A neutral Cu interstitial (Cu_{i}) in ordered Sn0.5Si0.5C (P63mc) (32 atoms/cell) was studied in DFT (PBEsol), where its computed largest energy gap near the Fermi level equals 1.167 eV and its computed highest occupied to lowest unoccupied eigenvalue gap equals 0.000 eV. The neutral S vacancy (V_{S}) (site 1 of 4) in ordered Zn0.25Cd0.75S (Cm) (32 atoms/cell) was studied in DFT (r2SCAN), where its computed largest energy gap near the Fermi level equals 1.594 eV and its computed highest occupied to lowest unoccupied eigenvalue gap equals 1.594 eV.